MACE-MPA-0 (machine-learned potential) run on O8SSc8Te3 [P4/mmm] finished: mean atomic volume = 16 Å³ per atom
PBEsol run on intermetallic In3AuSn [Cm], (001) in-plane biaxial strain of +2.4% finished: longest Sn bond length in the first coordination shell = 3.581 Å, strain perpendicular to the (001) plane = -2.043 %
r²SCAN run on LuTaO4 [P-4m2] (remark: doubtful) finished: m_e* = 0.73 m0
optB88-vdW run on ordered HgSe0.8Te0.2 [I-4m2] finished: mean atomic volume = 32 Å³ per atom